First-principles data

Y₈TiN₆ [#148] by r2SCAN+rVV10 → ρ 5.36 g/cc, formation energy with respect to competing phases 133 meV per atom, energy of cohesion 6.07 eV/atom